{"formula": "La2CoPtO6", "sg": "P21/c", "case": "neutral H interstitial, 40-atom cell", "xc": "r2SCANh", "calculated largest gap near EF [eV]": 0.868, "calculated electronic gap between occupied and empty levels [eV]": 0.868, "net μ_spin per cell [μ_B]": 11, "largest on-site spin moment [μ_B]": 2.616}
{"formula": "Al₆Ni₃Pt(112̄0) slab", "sg": "#156", "case": "8.1 Å film", "xc": "DFT (r2SCAN)", "average nearest-neighbour interatomic distance [Å]": 2.414, "height difference between the highest and lowest nuclei in the film [Å]": 6.251, "shortest interatomic distance [Å]": 2.362}